the gas-phase ion-pair formation e⁻ + ZrH2Cl → ZrHCl⁺ + H⁻ + e⁻ | B2GP-PLYP-D3(BJ)//ωB97X-D3(BJ) (remark: not checked against measurements; a structure keeps a stray imaginary mode) | thermochemical reaction threshold ΔE(0 K) 9.58 eV
α-gallium nitride, Ga-site Sb (SbGa), using elemental reference phases for the atomic chemical potentials | HSE (remark: not checked against measurements) | E_form (EF at midgap) 2.98 eV | ground-state defect charge for EF − EV = Eg/2 2 e | formation energy E_f of the defect with charge +2 for a Fermi level at the top of the valence band -0.23 eV | formation energy E_f of the defect with charge +1 for a Fermi level at the top of the valence band 2.42 eV | formation energy E_f of the defect with charge 0 for a Fermi level at the top of the valence band 5.14 eV
O₃ on amorphous SiO₂ with 4.1 Si-CH₃ groups/nm², coverage 0.69 per nm², reacted: split into CH3O (with CH3 from the surface, unbound) and O2 (on C and Si), 1 O-O bond opened | rev-vdW-DF2//r2SCAN+rVV10 (remark: not checked against measurements; one small patch, and a learned potential made the glass; other products may be lower) | adsorption energy with surface reaction, referenced to the gas-phase molecule (exothermic negative) -4.86 eV
vacuum-separated ZrO₂ (100) slab containing 6 cation planes and constructed from the non-centrosymmetric orthorhombic structure (space group Pca2_1), polar axis [001], F-substituted surfaces, 1 O per 26 Å² on each face exchanged for 2 F apiece | r2SCAN+rVV10 (remark: not checked against measurements; the k-mesh can miss a band edge) | EA (bulk band edge, mean of both faces) 3.80 eV
polar orthorhombic (Pca21) HfO2 with Sn on 18.8% of the cation sites, stress-free, one quasi-random Hf26Sn6O64 cell, single domain, axis 1 the long one and 3 along the polarization as counted from fluorite | LDA (remark: not checked against measurements) | piezoelectric tensor element e33 -2.01 C/m² | piezoelectric tensor element e31 -2.39 C/m² | piezoelectric tensor element e32 -1.62 C/m² | piezoelectric tensor element e15 -0.35 C/m² | piezoelectric tensor element e24 0.45 C/m²
gaseous YCl3(NHMe2), name: trichloro(dimethylamine)yttrium | PBE0-D3(BJ)//ωB97X-D3(BJ) (remark: not checked against measurements) | IP_vert 10.27 eV | adiabatic ionisation energy (cation relaxes to weakly associated fragments) 9.08 eV | AEA 0.47 eV | first VDE of the corresponding monoanion 1.31 eV
4H-silicon carbide, missing C atom (VC), C(k) site, total magnetization 0 μ_B (q = +2) and 1 μ_B (q = +1) | HSE (remark: the carrier changes its orbital on the way; such barriers missed their lab check, and real ones can be far lower) | electron capture barrier from Marcus theory (initial charge state +2) 0.33 eV | ΔEb for hole capture, q = +1 (classical, from potential energy curves along the configuration coordinate) 0.45 eV | hole capture barrier from Marcus theory (initial charge state +1) 0.51 eV
SiF₃I on Si-terminated tetragonal WSi₂(112) | detailed balance with unit sticking on r2SCAN+rVV10//rev-vdW-DF2 (remark: the same calculation in rev-vdW-DF2 missed its lab check on binding energies) | lg(k_des/s⁻¹) at T = 200 °C 12.5 | lg(k_des/s⁻¹) at T = 300 °C 13.0 | lg(k_des/s⁻¹) at T = 400 °C 13.4